{"compound": "dissociative electron attachment to gas-phase LaCl₃(CO) yielding LaCl₂(CO)⁻ + Cl", "method": "r2SCAN-D4//ωB97X-D3(BJ)", "remark": "not checked against measurements", "thermochemical threshold energy at 0 K [eV]": 3.41}
{"compound": "the reaction CH3NC(CH3)NCH* + O* → CH3NC(CH3)NC* + OH* on Co(0001)", "method": "optB88-vdW//rev-vdW-DF2", "remark": "the same calculation in rev-vdW-DF2 missed its lab check", "activation barrier from the separately adsorbed reactants [eV]": 1.35}
{"compound": "ordered Ga₀.₅Al₀.₅Sb", "space_group": "P4̄m2, #115", "system": "Sc_{Ga} center, chemically ordered alloy", "method": "r2SCAN+rVV10 with HSE06 band edges", "only stable charge [e]": 0.00}
{"compound": "w-AlN", "system": "Ge_{Al}–S_{N} center, net charge -2 e", "method": "r2SCAN", "Bader charge of N (one atom 4.0 Å from the defect's centre) [e]": -2.39, "Bader charge of N (one atom 5.0 Å from the defect's centre) [e]": -2.41, "Bader charge of N (one atom 5.2 Å from the defect's centre) [e]": -2.41}
{"compound": "hydroxylated monoclinic HfO2(-111), with 2.3 terminal OH and 2.3 bridging OH per nm², after adding 3.1 HF per nm²", "system": "one impact of a neutral 25 eV Ar atom, normal impact, in-plane distance from the aim point 0.31 Å for Hf (depth 2.1 Å) and 1.68 Å for O (depth 1.6 Å), sample at 0 K, depths referenced to the topmost host atom, negative outward", "method": "r2SCAN molecular dynamics", "remark": "one trajectory, not a mean", "kinetic energy of the projectile (at 1.2 fs) [eV]": 25.03, "kinetic energy of the projectile (at 7.1 fs) [eV]": 25.07, "kinetic energy of the projectile (at 13 fs) [eV]": 25.05, "kinetic energy of the projectile (at 18.9 fs) [eV]": 24.27, "kinetic energy of the projectile (at 26.1 fs) [eV]": 13.10, "kinetic energy of the projectile (at 30.1 fs) [eV]": 1.23}
{"compound": "a-GaZnO (Ga:Zn = 1:1)", "system": "Zn atom (bonded to 4 O at 1.89 to 2.00 Å), pristine, quenched model 8", "method": "HSE06 on r2SCAN geometries", "remark": "such values missed their lab check; a learned potential made the glass", "quadrupole coupling C_Q of ⁶⁷Zn [MHz]": -18.5}
{"compound": "hydroxylated α-Al2O3(0001), with 15.3 bridging OH per nm²", "system": "N atom (bonded to 2 C and Ga; accepting an H bond from O; one of 3 alike) of intact adsorbed Ga(NMe2)3, coverage 0.73 per nm²", "method": "PBEsol ΔSCF on r2SCAN+rVV10 geometries", "remark": "its lab check passed, but had no case like this", "core-level N 1s binding energy (from the vacuum level of the adsorbate-free surface, calibrated to one measured line) [eV]": 402.47}
{"compound": "wurtzite GaN", "space_group": "P6₃mc, #186", "system": "Moᵢ center, charge +3, spin 3/2, about Cs symmetry, nucleus: Ga with 4 N at 1.91 to 2.02 Å, 2.81 Å from the atom with the most spin", "method": "DD-PBE0 on HSE06 geometries", "remark": "the isotropic part lacks core polarization", "isotropic ⁶⁹Ga hyperfine coupling a [MHz]": 8.61, "axial ⁶⁹Ga hyperfine coupling b (A∥ = a + 2b) [MHz]": -0.40}
{"compound": "a-InGaO (In:Ga = 1:1)", "system": "Ga atom (bonded to 4 O; 3.63 Å from the defect) at an O vacancy holding one H (charge +1; as H on metal; the missing O was bonded to 3 In and 1 Ga; nearest metals Ga at 1.9 Å, In at 2.3 Å, In at 2.6 Å, In at 2.7 Å and Ga at 3.6 Å)", "method": "r2SCAN", "remark": "not checked against measurements; a learned potential made the glass; without the cell's charged background, about 0.2 eV higher per unit of positive charge; with the core hole its sign may differ", "initial-state Ga 1s binding-energy shift (relative to its element's mean in the defect-free film) [eV]": 0.56, "initial-state Ga 1s binding-energy shift (relative to the same atom without the defect) [eV]": 0.10}
{"compound": "amorphous In-Ga-Zn oxide (In:Ga:Zn = 3:2:1)", "system": "H atom (neighbours Ga at 1.67 Å (which has 4 O), In at 2.05 Å (5 O); nearest O at 2.52 and 2.63 Å) at an O vacancy holding one H (charge +1; as H on metal; the missing O was bonded to 1 In, 1 Ga and 1 Zn; nearest metals Ga at 1.7 Å, In at 2.0 Å, Zn at 3.2 Å, Ga at 3.2 Å and In at 3.7 Å)", "method": "HSE06 on r2SCAN geometries", "remark": "such values missed their lab check, which had only other elements; a learned potential made the glass; includes a lasting rearrangement of the glass", "quadrupole coupling C_Q of ²H [MHz]": 0.056, "field-gradient asymmetry η": 0.40}
{"compound": "reaction Rh(acac)(cod)* → Rh(cyclo[CH2CH2CHCHCH2CHCHCH])(acac)* + H* on Rh(111) precovered with 11.4 Al per nm²", "system": "1.57 nm² cell, acac: acetylacetonate, cod: 1,5-cyclooctadiene", "method": "harmonic transition-state theory on RPBE//rev-vdW-DF2", "remark": "a bond is so stretched that an adsorbate may be little more than its pieces; the layer has a lower arrangement that the search missed; the search may have missed a lower arrangement of the layer; may be too fast, as any rise to the separated fragments isn't counted", "log10 of the forward rate constant in s⁻¹ (200 °C)": -2.5, "log10 of the forward rate constant in s⁻¹ (300 °C)": 0.2, "log10 of the forward rate constant in s⁻¹ (400 °C)": 2.1}
{"compound": "the reaction CCCC* → CCC* + C* on Al/Co-terminated CoAl(110)", "method": "harmonic transition-state theory on r2SCAN+rVV10//rev-vdW-DF2", "remark": "the same calculation in rev-vdW-DF2 missed its lab check on barriers; the energy of spin polarization is rev-vdW-DF2's; the program warned about an electronic state; the slab's lower magnetic state isn't used", "log10 of the backward rate constant in s⁻¹ (300 °C, per site at unit coverages)": -1.7}